Calculated properties

AlLa3MnS7 (P63); r2SCAN meta-GGA; m_e*: 6.00 mₑ
Hf2InPt2Sb (I-42d); r2SCAN meta-GGA; m_e*: 0.82 mₑ
Al6Cd4O12Te (I-43m); r2SCAN meta-GGA; m_e*: 0.36 mₑ
BaCl4Li2 (I-42d); r2SCAN+rVV10; m_e*: 0.47 mₑ
NaCa2LaSe4 (P2/m); r2SCAN+rVV10; m_e*: 0.50 mₑ
CuMoO3F2 (P21/m); r2SCAN meta-GGA; m_e*: 16.00 mₑ
Na3PdCr2S6 (C2/m); r2SCAN meta-GGA; m_e*: 4.60 mₑ
Ba4OP2 (I4mm); r2SCAN+rVV10; m_e*: 0.31 mₑ